Computed values

Hg$_7$O$_3$Cl$_2$ in Pbcm, under biaxial strain of +1% in the (001) plane
functional: HSE06
calculated energy band gap: 1.9 eV

MnFe$_2$MgN in P4/mmm, +2% (001) biaxial strain, out-of-plane dimension fixed
functional: SOGGA
E$_{strained}$ − E$_{unstrained}$: 11.67 meV/atom
mean in-plane stress (negative in compression): 8.104 GPa

Ba2BiBr in R-3m
functional: PBEsol+D3(BJ)
remark: doubtful: it relaxed to a cell whose proportions differ from the given one's by over 8%
modulus of rigidity (Hill average): 13.67 GPa
polycrystalline Young's modulus (Hill): 34.58 GPa
C$_{11}$: 63.38 GPa
C$_{12}$: 19.57 GPa
C$_{13}$: 26.51 GPa

VFe$_2$Al in Fm$\bar{3}$m, under biaxial strain of +1% in the (001) plane
functional: PBEsol
lowest zone-center optical phonon frequency (negative if imaginary): 225.1 cm-1

Br in I$\bar{4}$3m
functional: r2SCAN+D3(BJ)
electron band mass: 0.57 m_e

NiCuAl$_2$ in Imm2, under biaxial strain of +3% in the (001) plane
functional: MS-B86bl
DOS near E$_F$ (about ±0.2 eV): 0.391 states/eV per atom
Fermi-surface average of v$_F$: 6.474 10⁵ m/s

Ba$_2$CaTaO$_6$ in C2/m
functional: MACE-MPA-0 (machine-learned potential)
lowest zone-center optical phonon frequency (negative if imaginary): 18.81 cm-1

Co$_2$OS in Pmmn
functional: PBEsol
mean atomic volume: 10 Å3/atom

BiSb$_3$S$_3$ in R$\bar{3}$m, +2% (0001) biaxial strain, out-of-plane dimension fixed
functional: r²SCAN
calculated energy band gap: 0.0 eV

BaSb$_3$ in P2$_1$/c
functional: HSE06
calculated minimum direct band gap: 1.133 eV

9R-BaRuO$_3$, under biaxial strain of +2% in the (0001) plane
functional: r²SCAN
DOS near E$_F$ (about ±0.4 eV): 0.611 states/eV per atom
E$_{strained}$ − E$_{unstrained}$: 7.139 meV/atom
mean in-plane stress (negative in compression): 4.289 GPa

LaAsO$_3$ in R3m
functional: MACE-MPA-0 (machine-learned potential)
modulus of rigidity (Hill average): 8.83 GPa
polycrystalline Young's modulus (Hill): 24.95 GPa
C$_{11}$: 95.35 GPa
C$_{12}$: 76.12 GPa
C$_{13}$: 30.28 GPa
C$_{33}$: 40.68 GPa

C$_7$H$_3$F$_2$As in P2$_1$/m
functional: SCAN+rVV10
calculated minimum direct band gap: 2.667 eV

TaCoNi$_2$ in Amm2
functional: SCAN
DOS near E$_F$ (about ±0.2 eV): 0.368 states/eV per atom

In2Ga3AlAs6 in C222
functional: GW (G₀W₀@HSE06)
calculated minimum direct band gap: 1.311 eV

C$_6$H$_3$F$_3$ in C2/c
functional: r2SCAN+D4
electron band mass: 3.08 m_e

MoPt4 in R-3m
functional: PBEsol
DOS near E$_F$ (about ±0.2 eV): 1.011 states/eV per atom
modulus of rigidity (Hill average): 83.75 GPa
polycrystalline Young's modulus (Hill): 228.9 GPa
C$_{11}$: 421.2 GPa
C$_{12}$: 260.1 GPa
C$_{13}$: 185.2 GPa

Ti$_5$Ta$_4$Co in P4/mmm
functional: TM
DOS near E$_F$ (about ±0.2 eV): 1.511 states/eV per atom

RbNaRhF6 in P312
functional: WC
remark: doubtful: it includes the strain energy of another functional's geometry
enthalpy of formation: -2.1 eV per atom

4H-GeC in P6$_3$mc, under uniaxial strain of -3% in the [0001] direction
functional: r2SCAN+D3(BJ)-ATM
remark: without LO-TO splitting
highest optical phonon frequency at Γ: 835 cm-1

RbCaH3 in Pm-3m, +2.4% biaxial strain in the (001) plane, other dimensions held
functional: PBEsol
electron band mass: 0.49 m_e

AgAuNiBi in P3m1
functional: PBEsol
lowest zone-center optical phonon frequency (negative if imaginary): 39.31 cm-1

TiNi6Ga in P4/mmm, +5.4% shear strain between [100] and [001]
functional: PBEsol
DOS near E$_F$ (about ±0.2 eV): 0.776 states/eV per atom
E$_{strained}$ − E$_{unstrained}$: 14.09 meV/atom
shear stress: 7.545 GPa

MgScAl$_6$ in P4/mmm, +1% (001) biaxial strain, out-of-plane dimension fixed
functional: HSE06
calculated energy band gap: 0.0 eV